[rev-vdW-DF2] La substitutional at the Mo site of freestanding single-layer 2H-MoS2 (remark: a further charge may be stable): most stable charge with Fermi level in mid gap = -1 e